Computed values

Within GW (G0W0@LDA), tungsten disulfide (space group P6_3/mmc) (external pressure of 3 GPa) is found to have a theoretical VBM–CBM gap of 1.08 eV. In experiments on WS2 (2H, P63/mmc) at ambient pressure, the band gap is 1.35 eV (single crystal, 300 K, indirect, optical absorption). Within HSE06@PBE, a nanosheet of In4Te2SeS (uniaxial strain of +0.75% parallel to the shortest primitive vector) is found to have a theoretical VBM–CBM gap of 1.56 eV. Al2PSb (space group P4/mmm) (external pressure of 3 GPa) was studied in DFT (PBEsol), where its theoretical VBM–CBM gap equals 0.00 eV. potassium chloride (space group Fm-3m) (external pressure of 3 GPa) was studied in rev-vdW-DF2, where its theoretical VBM–CBM gap equals 5.49 eV. Measurements on KCl (rock-salt, Fm-3m) at ambient pressure find a band gap of 8.5 eV (approximate).